Simulation summary

When Ni on Hf's site in monoclinic HfO2 [P21/c] (charge 0, spin 1, about C1 symmetry, nucleus: Hf with 7 O at 2.03 to 2.21 Å, 4.11 Å from the atom with the most spin) is calculated with PBEsol on HSE06 geometries (remark: the ground state is unsure; not a gapped ground state in this method), the atomic spin population (Voronoi partitioning) is -0.005 electrons. We ran transition-state theory on optB88-vdW//r2SCAN+rVV10 on WF6 adsorbed on a-Si₃N₄ surface bearing 4.3 NH₂ groups and 4.3 NH groups per nm² (supercell area 1.16 nm², p_gas = 10 Pa) (remark: not checked against measurements; one patch of a glass that a learned potential made; the adsorbed molecule has a nearly broken bond; the slab has a lower form) and found that its common logarithm of the fraction of sites occupied by the intact molecule at equilibrium at 250 °C, disregarding reactions is -4.5. When [V(H₂O)₆]3+ (solvent: water) (octahedral, spin multiplicity 3) is calculated with B3LYP-D4/C-PCM with no outer waters, the shortest V–O(water) distance is 2.014 Å and the longest V–O(aqua) distance is 2.019 Å. We ran r2SCAN on the 12 O atoms (those within 4 Å of the defect) at an O vacancy (charge +2; the missing O was bonded to 4 Zn; nearest metals Zn at 2.4 Å, Zn at 2.5 Å, Zn at 2.5 Å, Zn at 2.7 Å and Zn at 3.6 Å) in Ga-Zn-O in the amorphous phase (Ga:Zn at. ratio 1:5) (remark: not checked against measurements; a learned potential made the glass; without the cell's charged background, about 0.2 eV higher per unit of positive charge) and found that its average initial-state O 1s BE shift vs. the same atoms in the defect-free cell is 0.39 eV. We ran r2SCAN+rVV10 on polar orthorhombic (Pca21) HfO2 with Nd on 6.25% of the cation sites and compensating vacancies on 1.56% of the O sites (stress-free, one quasi-random Hf30Nd2O63 cell) and found that its mean atomic charge of Nd from Bader analysis is 2.20 e, its mean atomic charge of Hf from Bader analysis is 2.73 e and its mean atomic charge of O from Bader analysis is -1.37 e. When the elementary step CHOH* + * → COH* + H* on Pt(111) is calculated with rev-vdW-DF2 (remark: not checked against measurements), the reaction energy for separately adsorbed reactants and products is -0.60 eV. When adsorbed Si₂H₆ on a NiSi(111) surface terminated by nickel and silicon and already carrying 1.9 acetylacetonate ligands per square nanometer (1.54 nm² cell, acac: acetylacetonate) is calculated with rev-vdW-DF2, the longest Si-H bond length in the adsorbate is 1.50 Å and the d_Si–Si of the adsorbed species is 2.35 Å. When the second transition state in the aqueous cleavage of the Si-N bond of SiF3-NHSiH3 (a cluster model of silicon nitride) by HF with HCl (3 further explicit waters, etchant at 1 mol/L, its parts already together, associative path; at this point: H transfer) is calculated with B3LYP-D4/C-PCM, the Si–N(leaving group) distance is 1.781 Å and the imaginary-mode frequency νi (magnitude) is 904 cm-1. We ran r2SCAN on the Σ13 (320)[001] symmetric tilt grain boundary in rock-salt MgO and found that its r_min(Mg–Mg) is 2.75 Å, its shortest Mg···O contact is 1.93 Å and its r_min(O–O) is 2.77 Å. We ran LDA on polar orthorhombic (Pca21) Hf0.5Zr0.5O2 with Sn on 6.25% of the cation sites (stress-free, one quasi-random Hf15Zr15Sn2O64 cell, single domain, axis 1 the long one and 3 along the polarization as counted from fluorite) (remark: not checked against measurements) and found that its piezoelectric constant e33 is -1.76 C/m2, its piezoelectric constant e31 is -1.57 C/m2, its piezoelectric constant e32 is -1.60 C/m2, its piezoelectric constant e15 is -0.22 C/m2 and its piezoelectric constant e24 is 0.67 C/m2. When a free-standing 2.99 nm thick (100) film of Nb [Im3̄m] (18 monolayers) is calculated with RPBE on rescaled r2SCAN geometries, the N(EF) is 1.32 states/(eV atom). When lone gold atom on a free-standing one-layer 1T-ZrS₂ membrane with two S vacancies, one in each face and as near each other as possible (relaxed adsorption geometry) is calculated with r2SCAN+rVV10 (remark: this method missed its lab check), the out-of-plane distance from the centre plane of the sheet is 1.56 Å. When a free pair of neutral magnesium and iridium atoms (lowest electronic state located, positive if the negative end points away from Ir) is calculated with scalar-relativistic r2SCAN, the dipole moment μ at an interatomic distance of 0.25 Å is 0.21 D, the dipole moment μ at an interatomic distance of 0.3 Å is -0.78 D, the dipole moment μ at an interatomic distance of 0.35 Å is -1.05 D, the dipole moment μ at an interatomic distance of 0.4 Å is 1.40 D, the dipole moment μ at an interatomic distance of 0.45 Å is 1.59 D and the dipole moment μ at an interatomic distance of 0.5 Å is 2.57 D. When Pt_Ga in GaN (charge q = 0, 2S = 3, n_def = 1×10²⁰ cm⁻³, direction-averaged) is calculated with r2SCAN + T-matrix and Boltzmann transport (remark: this method missed its lab check; leaves out scattering by the defect's spin or reorientation), the reduction in lattice thermal conductivity at 300 K is 61 % and the increase in thermal resistivity at 300 K is 6.6 m K/kW. We ran PBE0-D3(BJ) on r2SCAN+rVV10 geometries on the reaction Si-H + HF → Si-F + H2 of one molecule with one Si-H bond in hydrogenated amorphous Si network (H₁₂Si₁₀₈) in which 10% of the atoms are H (at one 1.49 Å bond picked for a low transition state, with the attacked Si bonded to H at 1.49, H at 1.49, Si at 2.30 and Si at 2.30 Å, and the leaving H to Si at 1.49 Å, the 1st of 2 such) (remark: a learned potential made the glass; the highest of 2 saddles) and found that its calculated electronic gap of the cell at k = 0 in the transition state (TS) is 2.11 eV. We ran ωB97M-V without VV10//ωB97X-D3(BJ) on gaseous VCl3(NHMe) (name: trichloro(methylamido)vanadium) and found that its permanent dipole moment is 3.84 D. When the gas-phase abstraction Ru(cymene)(tmm) + H → Ru(cyclo[C(C(CH3)2)CHCHC(CH3)CHCH])(tmm) + H2 (cymene: p-cymene, tmm: trimethylenemethane) is calculated with PW6B95-D3(BJ)//ωB97X-D3(BJ) (remark: the same calculation in ωB97M-V missed its lab check on transition metals' reaction enthalpies), the ΔrH(298 K) is -77.2 kJ mol⁻¹. We ran HSE06-D3//r2SCAN+rVV10 on ZrCp2Me2 adsorbed on hydroxylated α-Al2O3(0001), with 15.3 bridging OH per nm² (non-dissociative adsorption, θ = 0.73 nm⁻²) (remark: not checked against measurements) and found that its ΔE_ads (negative means binding) is -1.04 eV. When the Mg-B pair (Mg on Cu's site and interstitial B) in Cu [Fm3̄m] (supercell, N_sites = 108) is calculated with r2SCAN (remark: not checked against measurements; the lone B has another site of nearly the same energy; only an order of magnitude, with no vibrational entropy), the common logarithm of the equilibrium pair formation constant at 100 °C (pairs over the product of unbound solutes, each normalised per host atom, at infinite dilution) is 3.5 and the common logarithm of the equilibrium pair formation constant at 400 °C (pairs over the product of unbound solutes, each normalised per host atom, at infinite dilution) is 2.4. We ran PBEsol on r2SCAN geometries on an Cd atom inserted into amorphous InGaZnO₄ (total charge +2, sample mean over the set of cells) (remark: not checked against measurements; a learned potential made the glass; a lower path may be missing) and found that its migration energy barrier to a distance of 10 Å, referenced to the lowest site is 2.68 eV. When a free-standing 1.88 nm thick (0001) film of TaN [P-6m2] (13 atomic layers, both faces Ta-terminated) is calculated with r2SCAN (remark: this method missed its lab check on elements' work functions; magnetic here, unlike the bulk, perhaps spuriously), the work function is 5.14 eV. We ran harmonic transition-state theory on optB88-vdW//rev-vdW-DF2 on the reaction AlF* + H* → Al* + HF* on Ru(0001) (remark: the same calculation in rev-vdW-DF2 missed its lab check on barriers; only an estimate, as no saddle converged) and found that its log10 of the forward rate constant in site⁻¹ s⁻¹ at 200 °C and unit coverages is -12.6, its log10 of the forward rate constant in site⁻¹ s⁻¹ at 300 °C and unit coverages is -7.8, its log10 of the forward rate constant in site⁻¹ s⁻¹ at 400 °C and unit coverages is -4.4 and its log10(k_rev/s⁻¹) at 300 °C, per site at unit coverages is 13.1. When the reaction SiClF₃(a) → SiClF₂(a) + F(a) on δ-Ni₂Si(100), Ni termination, b < a < c axis convention is calculated with RPBE//rev-vdW-DF2 (remark: DFT didn't follow the whole path), the transition-state energy relative to the gas-phase reactant is 1.17 eV. When S⁺ fragment ion production via e⁻ + ReS₃ → ReS₂ + S⁺ + 2e⁻ in the gas phase is calculated with ωB97M-V//ωB97X-D3(BJ) (remark: not checked against measurements), the reaction threshold energy from thermochemistry at 0 K is 15.15 eV.